DFT results

NH3 adsorbed on Ru(10-15) with a precoverage of 5.9 C2H5 nm⁻² (1.35 nm² surface supercell) was studied in rev-vdW-DF2 (remark: the layer has a lower arrangement that the search missed; the search may have missed a lower arrangement of the layer), where its minimum adsorbate–surface N–Ru distance equals 2.19 Å and its r_max(N–H), adsorbate-internal bonds equals 1.03 Å.